Calculated properties

Within r2SCAN+U, AcNiF6 (space group #2) is found to have a bulk modulus of 77 GPa.
Within r2SCAN+rVV10, CsErS2 (space group #194) is found to have a bulk modulus of 49 GPa.
CuMg3AlTe5 (space group #4) was studied in r2SCAN+rVV10, where its bulk modulus equals 45 GPa.
ZnO (space group F-43m) was studied in r2SCAN+rVV10, where its bulk modulus equals 154 GPa. Experimentally, ZnO (zincite, P63mc) has a bulk modulus of 142.6 GPa (single crystal, 298 K, adiabatic, constant electric field).